formula; space group; system; experiment; functional; remark; result
Eu6CdIn; P-6m2; -; -; DFT (r2SCAN); doubtful; "mean density of states in a window of roughly ±0.2 eV centred on EF 1.059 states/eV per atom; spin polarization near the Fermi level 15.57 %"
vacancy-ordered double perovskite potassium hexabromostannate(IV); No. 225; with the lattice vectors of K2SeBr6; -; PBE0@PBE; -; calculated Eg 2.89 eV
GaAlInN3; P3m1; -; -; PET-MAD-S 1.6 (machine-learned potential); -; compression modulus 238 GPa
Al4 As2 N1 P1; No. 82; -; -; DFT (r2SCAN); -; ΔEf -0.78 eV atom⁻¹
Hg2Zn2S3Se; P3m1; -; -; DFT-PBEsol; -; "density ρ 6.384 g/cc; average nearest-neighbor distance 2.408 angstrom; a-axis length 3.984 angstrom; mean distance between the mercury site and the 4 closest atoms 2.553 angstrom"
HfZrVTe6; P3m1; +1.5% uniaxial strain along [1-100]; -; PBE+D3(BJ); -; cell volume per atom 26.8 Å^3/atom
wurtzite aluminium nitride; -; -2% (0001) biaxial strain; unstrained AlN (wurtzite, P63mc): band gap 6.28 eV (300 K); hybrid DFT (HSE06); -; calculated direct band gap 5.746 eV
Sr2HfZrO6; P4/mmm; -; -; DFT-PBE; -; "a-axis length 4.156 angstrom; unit-cell parameter c 8.315 angstrom; density ρ 6.253 g/cc; average nearest-neighbor distance 2.245 angstrom"